First-principles data

compound	system	theory	remark	result
Ti-doped wurtzite ZnO with Ti on 4.17% of cation sites and charge-compensating vacancies on 4.17% of cation sites	stress-free, one quasi-random Zn44Ti2O48 cell, single domain	r2SCAN+rVV10	this method missed its lab check	d33 piezoelectric coefficient 16.0 pm/V; d31 piezoelectric coefficient -7.5 pm/V; d15 piezoelectric coefficient -14.0 pm/V; thin-film piezoelectric coefficient d33,f along c, substrate-clamped 7.79 pm/V
scandium-doped ZrO₂ in the polar Pca2_1 phase, Sc on 18.8% of cation sites with compensating V_O on 4.69% of O sites	stress-free, one quasi-random Zr26Sc6O61 cell, single domain, axis 1 the long one and 3 along the polarization as counted from fluorite	HSE	not checked against measurements; the polar phase is strongly distorted; a more distorted form of the stress-free polar phase is lower; functionals disagree widely	d33 piezoelectric coefficient 1.3 pm/V; thin-film piezoelectric coefficient d33,f along c, substrate-clamped 1.30 pm/V
wurtzite GaN with Ge on 18.8% of the cation sites and compensating vacancies on 6.25% of the cation sites	stress-free, one quasi-random Ga36Ge9N48 cell, single domain	DFT-LDA	the same calculation in r2SCAN+rVV10 missed its lab check	d33 piezoelectric coefficient 3.1 pm/V; d31 piezoelectric coefficient -1.6 pm/V; d15 piezoelectric coefficient -3.6 pm/V; thin-film piezoelectric coefficient d33,f along c, substrate-clamped 2.29 pm/V
HfO₂ (polar orthorhombic, No. 29) doped with Al and Nb on 3.12% and 3.12% of the cation sites respectively	stress-free, one quasi-random Hf30AlNbO64 cell, single domain, axis 1 the long one and 3 along the polarization as counted from fluorite	DFT-LDA	not checked against measurements	d33 piezoelectric coefficient -2.5 pm/V; d31 piezoelectric coefficient -2.4 pm/V; d32 piezoelectric coefficient -1.8 pm/V; d15 piezoelectric coefficient -2.5 pm/V; d24 piezoelectric coefficient 7.9 pm/V; thin-film piezoelectric coefficient d33,f along c, substrate-clamped -3.83 pm/V
wurtzite GaN with 33.3% La on the cation sublattice	stress-free, one quasi-random Ga32La16N48 cell, single domain	DFT-LDA	the same calculation in r2SCAN+rVV10 missed its lab check	d33 piezoelectric coefficient 16.7 pm/V; d31 piezoelectric coefficient -11.5 pm/V; d15 piezoelectric coefficient -25.4 pm/V; thin-film piezoelectric coefficient d33,f along c, substrate-clamped 5.36 pm/V
wz-AlN:Ga,La with 16.7% Ga and 16.7% La as percentages of all cation sites	stress-free, one quasi-random Al32Ga8La8N48 cell, single domain	r2SCAN+rVV10	this method missed its lab check	d33 piezoelectric coefficient 5.5 pm/V; d31 piezoelectric coefficient -2.7 pm/V; d15 piezoelectric coefficient -6.8 pm/V; thin-film piezoelectric coefficient d33,f along c, substrate-clamped 3.79 pm/V
wurtzite Al₀.₈₃Sc₀.₁₇N with 4.17% Gd on the cation sublattice	stress-free, one quasi-random Al38Sc8Gd2N48 cell, single domain	HSE	the same calculation in r2SCAN+rVV10 missed its lab check	d33 piezoelectric coefficient 11.0 pm/V; d31 piezoelectric coefficient -4.3 pm/V; d15 piezoelectric coefficient -3.1 pm/V; thin-film piezoelectric coefficient d33,f along c, substrate-clamped 7.06 pm/V
Hf₀.₅Zr₀.₅O₂ (polar orthorhombic, No. 29) doped with Lu and Ta on 6.25% and 6.25% of the cation sites respectively	stress-free, one quasi-random Hf14Zr14Lu2Ta2O64 cell, single domain, axis 1 the long one and 3 along the polarization as counted from fluorite	GGA-PBEsol	not checked against measurements	d33 piezoelectric coefficient -2.2 pm/V; d31 piezoelectric coefficient -2.8 pm/V; d32 piezoelectric coefficient -2.2 pm/V; d15 piezoelectric coefficient -2.8 pm/V; d24 piezoelectric coefficient 8.7 pm/V; thin-film piezoelectric coefficient d33,f along c, substrate-clamped -3.83 pm/V
wurtzite GaN with Sc on 33.3% of the cation sites, with the dopants filling adjacent basal planes in turn	stress-free, Ga32Sc16N48 cell, single domain	HSE	the same calculation in r2SCAN+rVV10 missed its lab check	d33 piezoelectric coefficient 5.1 pm/V; d31 piezoelectric coefficient -2.2 pm/V; d15 piezoelectric coefficient -5.4 pm/V; thin-film piezoelectric coefficient d33,f along c, substrate-clamped 3.34 pm/V
wurtzite GaN with 4.17% Dy on the cation sublattice	stress-free, one quasi-random Ga46Dy2N48 cell, single domain	HSE	the same calculation in r2SCAN+rVV10 missed its lab check	d33 piezoelectric coefficient 3.3 pm/V; d31 piezoelectric coefficient -1.6 pm/V; d15 piezoelectric coefficient -3.3 pm/V; thin-film piezoelectric coefficient d33,f along c, substrate-clamped 2.37 pm/V
polar orthorhombic (Pca21) ZrO2 with Mg on 3.12% of the cation sites and W on 3.12% of the cation sites	stress-free, one quasi-random Zr30MgWO64 cell, single domain, axis 1 the long one and 3 along the polarization as counted from fluorite	r2SCAN+rVV10	not checked against measurements	d33 piezoelectric coefficient -2.7 pm/V; d31 piezoelectric coefficient -4.2 pm/V; d32 piezoelectric coefficient -3.0 pm/V; d15 piezoelectric coefficient -3.8 pm/V; d24 piezoelectric coefficient 8.5 pm/V; thin-film piezoelectric coefficient d33,f along c, substrate-clamped -4.83 pm/V
polar orthorhombic (Pca21) ZrO₂ with Ce on 3.12% of the cation sites	stress-free, one quasi-random Zr31CeO64 cell, single domain, axis 1 the long one and 3 along the polarization as counted from fluorite	DFT-LDA	not checked against measurements	d33 piezoelectric coefficient -3.8 pm/V; d31 piezoelectric coefficient -0.5 pm/V; d32 piezoelectric coefficient -2.9 pm/V; d15 piezoelectric coefficient -1.7 pm/V; d24 piezoelectric coefficient 9.1 pm/V; thin-film piezoelectric coefficient d33,f along c, substrate-clamped -5.03 pm/V
wz-AlN:Ga,Gd with 8.33% Ga and 8.33% Gd as percentages of all cation sites	stress-free, one quasi-random Al40Ga4Gd4N48 cell, single domain	r²SCAN	the same calculation in r2SCAN+rVV10 missed its lab check	d33 piezoelectric coefficient 5.8 pm/V; d31 piezoelectric coefficient -2.5 pm/V; d15 piezoelectric coefficient -3.6 pm/V; thin-film piezoelectric coefficient d33,f along c, substrate-clamped 4.25 pm/V
ZrO₂ (polar orthorhombic, No. 29) doped with In and Nb on 6.25% and 6.25% of the cation sites respectively	stress-free, one quasi-random Zr28In2Nb2O64 cell, single domain, axis 1 the long one and 3 along the polarization as counted from fluorite	r²SCAN	not checked against measurements	d33 piezoelectric coefficient -1.9 pm/V; d31 piezoelectric coefficient -6.2 pm/V; d32 piezoelectric coefficient -2.6 pm/V; d15 piezoelectric coefficient -4.6 pm/V; d24 piezoelectric coefficient 9.0 pm/V; thin-film piezoelectric coefficient d33,f along c, substrate-clamped -4.29 pm/V
polar orthorhombic (Pca21) HfO₂ with Ce on 25% of the cation sites	stress-free, one quasi-random Hf24Ce8O64 cell, single domain, axis 1 the long one and 3 along the polarization as counted from fluorite	DFT-LDA	not checked against measurements	d33 piezoelectric coefficient -2.6 pm/V; d31 piezoelectric coefficient 1.1 pm/V; d32 piezoelectric coefficient -1.1 pm/V; d15 piezoelectric coefficient 0.9 pm/V; d24 piezoelectric coefficient 10.0 pm/V; thin-film piezoelectric coefficient d33,f along c, substrate-clamped -2.69 pm/V
wz-AlN:Mg,Ta with 33.3% Mg and 16.7% Ta as percentages of all cation sites	stress-free, one quasi-random Al24Mg16Ta8N48 cell, single domain	GGA-PBEsol	the same calculation in r2SCAN+rVV10 missed its lab check; uncertain, as one strain is very soft; functionals disagree widely	d33 piezoelectric coefficient 77.2 pm/V
bismuth-doped Hf₀.₅Zr₀.₅O₂ in the polar Pca2_1 phase, Bi on 12.5% of cation sites with compensating V_O on 3.12% of O sites	stress-free, one quasi-random Hf14Zr14Bi4O62 cell, single domain, axis 1 the long one and 3 along the polarization as counted from fluorite	GGA-PBEsol	not checked against measurements	d33 piezoelectric coefficient -3.6 pm/V; d31 piezoelectric coefficient -4.5 pm/V; d32 piezoelectric coefficient -4.7 pm/V; d15 piezoelectric coefficient -12.6 pm/V; d24 piezoelectric coefficient 9.3 pm/V; thin-film piezoelectric coefficient d33,f along c, substrate-clamped -6.37 pm/V
wurtzite Al₀.₆₇Sc₀.₃₃N with Ca on 8.33% of the cation sites and O on 8.33% of the anion sites	stress-free, one quasi-random Al28Sc16Ca4N44O4 cell, single domain	GGA-PBEsol	the same calculation in r2SCAN+rVV10 missed its lab check	d33 piezoelectric coefficient 31.7 pm/V; d31 piezoelectric coefficient -12.0 pm/V; d15 piezoelectric coefficient -3.7 pm/V; thin-film piezoelectric coefficient d33,f along c, substrate-clamped 14.51 pm/V
wurtzite GaN with Sr on 8.33% of the cation sites and Ge on 8.33% of the cation sites	stress-free, one quasi-random Ga40Sr4Ge4N48 cell, single domain	GGA-PBEsol	the same calculation in r2SCAN+rVV10 missed its lab check	d33 piezoelectric coefficient 3.9 pm/V; d31 piezoelectric coefficient -1.6 pm/V; d15 piezoelectric coefficient -4.4 pm/V; thin-film piezoelectric coefficient d33,f along c, substrate-clamped 2.95 pm/V
wurtzite AlN with Gd on 41.7% of the cation sites	stress-free, one quasi-random Al28Gd20N48 cell, single domain	GGA-PBEsol	the same calculation in r2SCAN+rVV10 missed its lab check	d33 piezoelectric coefficient 22.1 pm/V; d31 piezoelectric coefficient -10.1 pm/V; d15 piezoelectric coefficient -7.6 pm/V; thin-film piezoelectric coefficient d33,f along c, substrate-clamped 10.15 pm/V
chromium-doped Hf₀.₅Zr₀.₅O₂ in the polar Pca2_1 phase, Cr on 18.8% of cation sites with compensating V_O on 4.69% of O sites	stress-free, one quasi-random Hf13Zr13Cr6O61 cell, single domain, axis 1 the long one and 3 along the polarization as counted from fluorite	GGA-PBEsol	not checked against measurements; uncertain, as one strain is very soft	d33 piezoelectric coefficient -5.8 pm/V; d31 piezoelectric coefficient -1.2 pm/V; d32 piezoelectric coefficient -1.5 pm/V; d15 piezoelectric coefficient -4.0 pm/V; d24 piezoelectric coefficient 5.7 pm/V
wurtzite BeO with 4.17% Zn on the cation sublattice	stress-free, one quasi-random Be46Zn2O48 cell, single domain	GGA-PBEsol	not checked against measurements	d33 piezoelectric coefficient 1.2 pm/V; d31 piezoelectric coefficient -0.7 pm/V; d15 piezoelectric coefficient -0.8 pm/V; thin-film piezoelectric coefficient d33,f along c, substrate-clamped 0.91 pm/V
cadmium-doped ZrO₂ in the polar Pca2_1 phase, Cd on 6.25% of cation sites with compensating V_O on 3.12% of O sites	stress-free, one quasi-random Zr30Cd2O62 cell, single domain, axis 1 the long one and 3 along the polarization as counted from fluorite	DFT-LDA	not checked against measurements	d33 piezoelectric coefficient -2.9 pm/V; d31 piezoelectric coefficient 0.9 pm/V; d32 piezoelectric coefficient -3.8 pm/V; d15 piezoelectric coefficient -0.3 pm/V; d24 piezoelectric coefficient 8.9 pm/V; thin-film piezoelectric coefficient d33,f along c, substrate-clamped -3.94 pm/V
wurtzite-phase AlN in which 25% of the cations are replaced by magnesium and 25% by zirconium, with the substituents filling neighboring basal cation layers one by one	stress-free, Al24Mg12Zr12N48 cell, single domain	r²SCAN	the same calculation in r2SCAN+rVV10 missed its lab check	d33 piezoelectric coefficient 10.7 pm/V; d31 piezoelectric coefficient -4.5 pm/V; d15 piezoelectric coefficient -7.1 pm/V; thin-film piezoelectric coefficient d33,f along c, substrate-clamped 6.23 pm/V
wz-GaN:Li,Hf with 12.5% Li and 25% Hf as percentages of all cation sites	stress-free, one quasi-random Ga30Hf12Li6N48 cell, single domain	HSE	the same calculation in r2SCAN+rVV10 missed its lab check	d33 piezoelectric coefficient 30.6 pm/V; d31 piezoelectric coefficient -9.8 pm/V; d15 piezoelectric coefficient -2.1 pm/V; thin-film piezoelectric coefficient d33,f along c, substrate-clamped 17.31 pm/V
wz-GaN:Ca,Hf with 16.7% Ca and 16.7% Hf as percentages of all cation sites	stress-free, one quasi-random Ga32Ca8Hf8N48 cell, single domain	GGA-PBEsol	the same calculation in r2SCAN+rVV10 missed its lab check	d33 piezoelectric coefficient 12.0 pm/V; d31 piezoelectric coefficient -5.2 pm/V; d15 piezoelectric coefficient -4.7 pm/V; thin-film piezoelectric coefficient d33,f along c, substrate-clamped 6.61 pm/V
wurtzite AlN in which Zn replaces 6.25% of the cations and 2.08% of the N sites are left vacant for charge compensation	stress-free, one quasi-random Al45Zn3N47 cell, single domain	r²SCAN	the same calculation in r2SCAN+rVV10 missed its lab check	d33 piezoelectric coefficient 5.6 pm/V; d31 piezoelectric coefficient -2.2 pm/V; d15 piezoelectric coefficient -2.7 pm/V; thin-film piezoelectric coefficient d33,f along c, substrate-clamped 4.29 pm/V
polar orthorhombic (Pca21) ZrO2 with La on 6.25% of the cation sites and compensating vacancies on 1.56% of the O sites, with the dopants filling adjacent cation planes in turn, normal to the polar phase's b axis	stress-free, Zr30La2O63 cell, single domain, axis 1 the long one and 3 along the polarization as counted from fluorite	DFT-LDA	not checked against measurements	d33 piezoelectric coefficient -4.9 pm/V; d31 piezoelectric coefficient -1.0 pm/V; d32 piezoelectric coefficient -1.8 pm/V; d15 piezoelectric coefficient -3.1 pm/V; d24 piezoelectric coefficient 9.9 pm/V; thin-film piezoelectric coefficient d33,f along c, substrate-clamped -5.95 pm/V
cation–anion codoped Pca2₁ ZrO₂ (La on 3.12% of cation sites, Cl on 1.56% of anion sites)	stress-free, one quasi-random Zr31LaO63Cl cell, single domain, axis 1 the long one and 3 along the polarization as counted from fluorite	GGA-PBEsol	not checked against measurements	d33 piezoelectric coefficient -2.6 pm/V; d31 piezoelectric coefficient -3.0 pm/V; d32 piezoelectric coefficient -3.1 pm/V; d15 piezoelectric coefficient -3.6 pm/V; d24 piezoelectric coefficient 9.1 pm/V; thin-film piezoelectric coefficient d33,f along c, substrate-clamped -4.55 pm/V
erbium-doped HfO₂ in the polar Pca2_1 phase, Er on 18.8% of cation sites with compensating V_O on 4.69% of O sites	stress-free, one quasi-random Hf26Er6O61 cell, single domain, axis 1 the long one and 3 along the polarization as counted from fluorite	r²SCAN	not checked against measurements; the polar phase is strongly distorted; functionals disagree widely	d33 piezoelectric coefficient -0.4 pm/V; thin-film piezoelectric coefficient d33,f along c, substrate-clamped -0.13 pm/V
Pca21-phase HfO₂ in which Zr fills adjacent cation planes normal to b in turn, on 75% of the cation sites	stress-free, Zr24Hf8O64 cell, single domain, axis 1 the long one and 3 along the polarization as counted from fluorite	r²SCAN	not checked against measurements	d33 piezoelectric coefficient -1.9 pm/V; d31 piezoelectric coefficient -3.7 pm/V; d32 piezoelectric coefficient -2.6 pm/V; d15 piezoelectric coefficient -3.4 pm/V; d24 piezoelectric coefficient 8.0 pm/V; thin-film piezoelectric coefficient d33,f along c, substrate-clamped -3.73 pm/V
wurtzite Al₀.₈₃Sc₀.₁₇N with 50% Ga on the cation sublattice	stress-free, one quasi-random Ga24Al16Sc8N48 cell, single domain	GGA-PBEsol	the same calculation in r2SCAN+rVV10 missed its lab check	d33 piezoelectric coefficient 7.4 pm/V; d31 piezoelectric coefficient -3.2 pm/V; d15 piezoelectric coefficient -3.6 pm/V; thin-film piezoelectric coefficient d33,f along c, substrate-clamped 4.88 pm/V